First-principles data

When tetradymite-type Bi2Te2Se in R-3m (-1.5% uniaxial strain along [1-100]) is calculated with r²SCAN+D3(BJ), the total energy per atom referenced to zero strain is 1.354 meV atom⁻¹ and the uniaxial stress σ (positive in tension) is -0.861 GPa.
When CoPtRh3Al3 in P4mm is calculated with HSE06 hybrid DFT, the formation enthalpy is -0.8 eV atom⁻¹.